Calculated properties

- BaSn3S6 (No. 11): r²SCAN+rVV10 elastic constant C11 80.0 GPa, elastic constant C12 28.0 GPa, elastic constant C13 32.2 GPa, elastic constant C22 99.7 GPa, elastic constant C23 36.7 GPa, elastic constant C33 88.4 GPa